Simulation summary

formula & system & functional & remark & Ti 2p3/2 core-level binding energy relative to E$_F$ (calibrated against one experimental peak) [eV] \\
\hline
bare TiN(100) & surface Ti atom (bonded to 5 N, and to S of the adsorbate; 0.1 Å below the adsorbate-free surface's top heavy atom) beside intact adsorbed BuSH, coverage 0.86 per nm² & PBEsol ΔSCF on r2SCAN+rVV10 geometries & its lab check passed, but had no case like this; its calibration, in a metal, may not carry over & 454.81 \\